Simulation summary

Cs2 Hf1 Pt3 Te6 (#166)
functional: r²SCAN+rVV10
ρ: 7.59 g/cm^3
formation energy ΔE_cp relative to the most competing phases: 126 meV/atom
cohesive energy per atom: 4.20 eV/atom

N4 Ta1 Ti3 (#166)
functional: DFT-r2SCAN
ρ: 8.08 g/cm^3
formation energy ΔE_cp relative to the most competing phases: 81 meV/atom
cohesive energy per atom: 6.86 eV/atom
DOS at E_F: 0.42 per eV per atom

Sc3 Se2 Si1 (#71)
functional: DFT-PBEsol
ρ: 4.50 g/cm^3
formation energy ΔE_cp relative to the most competing phases: 28 meV/atom
DOS at E_F: 0.32 per eV per atom

Al1 Ni2 (#225)
functional: DFT-PBEsol
ρ: 6.11 g/cm^3
formation energy ΔE_cp relative to the most competing phases: 484 meV/atom
DOS at E_F: 0.30 per eV per atom

Cu2 Dy1 Ga3 (#191)
functional: DFT-r2SCAN
ρ: 8.60 g/cm^3
formation energy ΔE_cp relative to the most competing phases: 46 meV/atom
DOS at E_F: 0.25 per eV per atom

chalcopyrite magnesium silicon phosphide (#122)
functional: DFT-r2SCAN
ρ: 2.28 g/cm^3
formation energy ΔE_cp relative to the most competing phases: -77 meV/atom
cohesive energy per atom: 3.81 eV/atom
expt.: density 2.29 g/cm³ (chalcopyrite, from lattice constants)

Li2TaSbO6 (R3)
functional: DFT-r2SCAN
ρ: 6.60 g/cm^3
cohesive energy per atom: 5.46 eV/atom

Ti4CP3 (P63/mmc)
functional: DFT-PBEsol
ρ: 4.51 g/cm^3
formation energy ΔE_cp relative to the most competing phases: 69 meV/atom
DOS at E_F: 0.88 per eV per atom

UWO6 (R-3)
functional: r²SCAN+U
ρ: 7.23 g/cm^3
formation energy ΔE_cp relative to the most competing phases: 56 meV/atom

titanium dioxide(H)
functional: DFT-r2SCAN
ρ: 3.45 g/cm^3
formation energy ΔE_cp relative to the most competing phases: 65 meV/atom
cohesive energy per atom: 6.72 eV/atom
expt.: density 3.46 g/cm³ (hollandite TiO2(H)); TiO2 (tetragonal): cohesive energy 1905 kJ/mol (atomization energy at 0 K)

Ca3Mg5Zn10 (Cc)
functional: DFT-r2SCAN
ρ: 4.34 g/cm^3
formation energy ΔE_cp relative to the most competing phases: 10 meV/atom
cohesive energy per atom: 1.86 eV/atom
DOS at E_F: 0.31 per eV per atom

TaCo4Ga3 (R-3m)
functional: DFT-r2SCAN
ρ: 10.55 g/cm^3
formation energy ΔE_cp relative to the most competing phases: 39 meV/atom
cohesive energy per atom: 4.66 eV/atom
DOS at E_F: 0.40 per eV per atom

Al1 Fe1 O5 Ti1 (#36)
functional: r²SCAN+U
ρ: 4.05 g/cm^3
formation energy ΔE_cp relative to the most competing phases: 37 meV/atom

Dy1 Ni3 O1 P3 Th1 (#129)
functional: DFT-r2SCAN
ρ: 8.68 g/cm^3
formation energy ΔE_cp relative to the most competing phases: -4 meV/atom
DOS at E_F: 0.33 per eV per atom

N1 O3 Sc4 (#166)
functional: DFT-r2SCAN
ρ: 4.53 g/cm^3
formation energy ΔE_cp relative to the most competing phases: 48 meV/atom
cohesive energy per atom: 6.62 eV/atom
DOS at E_F: 0.33 per eV per atom

B1 O3 W1 (#176)
functional: r²SCAN+U
ρ: 6.82 g/cm^3
formation energy ΔE_cp relative to the most competing phases: 163 meV/atom

Ac2 Cu1 O4 (#129)
functional: r²SCAN+U
ρ: 9.04 g/cm^3
formation energy ΔE_cp relative to the most competing phases: 24 meV/atom

Ru2ZrSn (Fm-3m)
functional: r²SCAN+rVV10
ρ: 10.37 g/cm^3
formation energy ΔE_cp relative to the most competing phases: -202 meV/atom
cohesive energy per atom: 6.39 eV/atom

B1 N1 O4 Si2 (#176)
functional: r²SCAN+rVV10
ρ: 1.82 g/cm^3
formation energy ΔE_cp relative to the most competing phases: 94 meV/atom
cohesive energy per atom: 6.57 eV/atom

MgPd2PtAl2 (Pmc21)
functional: DFT-r2SCAN
ρ: 9.16 g/cm^3
formation energy ΔE_cp relative to the most competing phases: 21 meV/atom
cohesive energy per atom: 4.71 eV/atom
DOS at E_F: 0.33 per eV per atom

half-Heusler TiNiGe
functional: DFT-r2SCAN
ρ: 6.71 g/cm^3
formation energy ΔE_cp relative to the most competing phases: -140 meV/atom
cohesive energy per atom: 5.15 eV/atom
expt.: TiNiGe (NiTiSi type, Pnma): density 7.11 g/cm³ (293 K, X-ray density, X-ray diffraction)

CaV3O8 (P21/m)
functional: r²SCAN+U
ρ: 3.54 g/cm^3
formation energy ΔE_cp relative to the most competing phases: 18 meV/atom

Hf1 Ni3 (#221)
functional: DFT-r2SCAN
ρ: 11.67 g/cm^3
formation energy ΔE_cp relative to the most competing phases: 34 meV/atom
cohesive energy per atom: 5.55 eV/atom
DOS at E_F: 0.15 per eV per atom

TaBS (R3m)
functional: r²SCAN+D4
ρ: 8.59 g/cm^3
formation energy ΔE_cp relative to the most competing phases: 888 meV/atom
DOS at E_F: 0.43 per eV per atom